Task: estimate the GGA-PBEsol result for TaNbC2 in P-6 (+0.8% biaxial strain parallel to (0001)) (remark: doubtful: the cells may differ in a second way, such as a distortion that only some of them made, so their differences needn't come from the stated change).
Answer: DOS near E_F (about ±0.4 eV) 0.580 states/eV per atom, E_strain 2.604 meV/atom and average in-plane stress (σ_xx + σ_yy)/2 (tensile > 0) 3.219 GPa